| Crystal | Symmetry | Case | Method | Remark | Average electron effective mass [m0] |
|---|---|---|---|---|---|
| Cd2SSe | - | sheet | LAK | - | 0.38 |
| buetschliite (K₂CaC₂O₆) | - | under biaxial strain of -1.5% in the (0001) plane | DFT (PBE) | - | 0.73 |
| InScZnO₄ | R3m, #160 | +2% biaxial strain parallel to (0001), zero out-of-plane strain | DFT-LDA | - | 0.25 |
| SnHfSi2O8 | Imm2 | - | DFT (PBEsol) | - | 0.33 |
| InGaS₃ | R32, #155 | - | DFT (PBEsol) | - | 0.07 |
| Cu₂InGaO₄ | C2/m, #12 | under 5 GPa pressure | mBJ | - | 0.56 |
| PtTe₂ | - | ultrathin sheet, +0.75% uniaxial strain along the shortest lattice vector | DFT (PBEsol) | doubtful | 0.20 |
| ZrSeS | P3m1, #156 | in the unit cell of SnSeS | PBE+D3(BJ) | - | 0.61 |
| BiYO₃ | Pmm2, #25 | - | DFT (PBE) | doubtful | 0.95 |
| Cu2InGaTe4 | I-4 | - | DFT (PBEsol) | doubtful: the gap is so narrow that the bands may be inverted | 0.03 |
| In3Ga2AlN6 | P3m1 | - | DFT (PBE) | - | 0.06 |
| Pb₂ZnO₃ | Immm, #71 | - | DFT (PBE) | - | 0.23 |
| MnPSe₃ | R-3, #148 | under +3% shear between [11-20] and [1-100] | rev-vdW-DF2 | doubtful | 2.05 |
| Gd₂AlGaO₆ | Cm, #8 | - | DFT (PBEsol) | - | 0.42 |
| La₄Zr₃O₁₂ | R-3, #148 | under biaxial strain of -0.5% in the (0001) plane | SCAN | - | 1.35 |
| SnF2Br2 | Cmmm | - | r2SCAN+D3(BJ) | - | 0.42 |